Calculations on a surface F atom (bonded to Al; accepting an H bond from S; level with the adsorbate-free surface's top heavy atom; one of 5 alike) beside intact adsorbed EtSH on AlN(0001) with 3/4 ML of F (1 ML = one per top-layer Al atom) (adsorbate coverage of 1.00 per nm²) with r²SCAN+rVV10 (remark: the slab has an unscreened polarization field; a bond of the surface opens) yield a bond length F-Al of 1.67 Å and a hydrogen-bond length from H to its acceptor (accepted from S) of 1.86 Å.